Calculated properties

Compound	Space group	System	Theory	Remark	Result
CoCs2S2F	P-3m1, no. 164	neutral Co self-interstitial, 24-atom cell	r²SCAN	doubtful	greatest distance moved by any host atom 0.444 Å
GaIn6B3P4As6	C2, no. 5	-	MACE-MPA-0 (machine-learned potential)	-	incompressibility 68 GPa
PtSnO4	Cmmm, no. 65	(100) slab, 13.1 Å film	LDA	-	WF 7.1 eV
RbSbS2	P-1, no. 2	-	HSE	-	calculated E_g^dir 2.771 eV
AcSCl	F-43m, no. 216	Se substitutional on Cl, 1 in 16	r²SCAN	-	a 7.071 Å; average distance from the dopant site to its 4 nearest neighbors 3.073 Å; relative change in volume per atom 0.475 %
W2Mo2S7Te	Pm	-	rev-vdW-DF2	-	calculated widest DOS gap near the Fermi level E_F 0.724 eV; calculated HOMO-LUMO gap 0.724 eV
Rh4YSr2Sb3	P-4m2, no. 115	neutral Sb self-interstitial, 30-atom cell, from the pure elements	r²SCAN+SOC	doubtful: it includes the strain energy of another functional's geometry	formation energy 1.1 eV
AgAu3Ga4O8	R-3m	-	HSE	-	formation energy from the elements -1.2 eV per atom
RbHS	R3m, no. 160	neutral Rb self-interstitial, 36-atom cell	GGA-PBEsol	-	greatest distance moved by any host atom 2.043 Å
V2Ta Laves phase	Fd-3m, no. 227	Bi substitutional on Ta, 12.5% Bi	r²SCAN	-	a 7.142 Å; average distance from the dopant site to its 16 nearest neighbors 3.055 Å; relative change in volume per atom 1.484 %
MoW3S7Se	Pm, no. 6	nanosheet, 2 layers	rev-vdW-DF2	doubtful	E_vac − E_VBM 5.3 eV
Sb2Se2Te	R3m, no. 160	S substitutional on Te, 1 in 7	r²SCAN+D3(BJ)+SOC	doubtful: it includes the strain energy of another functional's geometry	energy of substitution -0.2 eV
Ba2CN2Br2	C2/m	(010) surface, 4.6 Å film	PET-OMat-S (machine-learned potential)	-	surface energy σ 0.3 J/m2
MoTa3As3P	Cm, no. 8	-	r²SCAN	-	minimum distance between any two atoms 2.515 Å
In7MgSr2	P-4m2, no. 115	neutral Sr self-interstitial, 40-atom cell, from the pure elements	MS-PBEl	doubtful: it includes the strain energy of another functional's geometry	formation energy 2.2 eV
Mn3FeNi2	P4/mmm	-	r²SCAN	doubtful: it relaxed to a cell whose proportions differ from the given one's by over 8%	atomic volume 13 Å^3/atom
InSiTe3	-	neutral Te vacancy in a sheet, 30-atom cell	r²SCAN	doubtful	E_vac − E_VBM 5.4 eV
GaAgPtMg	F-43m, no. 216	(110) slab, 11.1 Å film	PET-OMAD-S (machine-learned potential)	-	surface energy σ 0.9 J/m2
GaCoRuGe	F-43m, no. 216	(110) slab, 4.2 Å film	PBEsol+SOC	-	density of states N(E) averaged over approximately E_F ± 0.2 eV 1.265 states/eV per atom; largest on-site spin moment 0.827 μB; largest magnitude of the atomic orbital moment μ_L 0.104 μB
PtLi2H6	Fm-3m, no. 225	Ga substitutional on Pt, 1 in 8	HSE	-	calculated widest DOS gap near the Fermi level E_F 1.531 eV; calculated HOMO-LUMO gap 0.000 eV; net μ_spin per cell 1 μB; largest on-site spin moment 0.075 μB
Ru2NiCuAl2	P4mm	neutral Ni-on-Al antisite (8-fold site), 24-atom cell	rVV10	-	density of states N(E) averaged over approximately E_F ± 0.4 eV 0.899 states/eV per atom
Al4NiPtIr2	P4mm, no. 99	-	MACE-MPA-0 (machine-learned potential)	-	wavenumber of the lowest-lying optical phonon at the Brillouin zone centre (negative if imaginary) 57.75 cm^-1
GeS2	Fdd2, no. 43	Li substitutional on Ge (site 1 of 2), 1 in 12	PBEsol+D3	doubtful: it includes the strain energy of another functional's geometry	energy of substitution 1.8 eV
NiVSi	P3m1, no. 156	Ge substitutional on Si (next to 4 Ni), 1 in 12	r²SCAN	-	energy of substitution 0.5 eV